formula, case, functional, remark, ¹¹⁵In NMR quadrupolar coupling parameter C_Q [MHz]
amorphous InGaZnO4, "In atom (bonded to 5 O; 3.50 Å from the defect) at interstitial H (charge -1; as a hydroxyl; nearest metals Ga at 2.4 Å, Ga at 2.6 Å, Zn at 2.9 Å, In at 2.9 Å and Zn at 3.0 Å)", HSE06 on r²SCAN geometries, "such values missed their lab check, which had only other elements; a learned potential made the glass; it may ionize in a larger cell; metals trap two of the electrons, and in HSE06 such forms are almost never as stable as charge +1; includes a lasting rearrangement of the glass", 79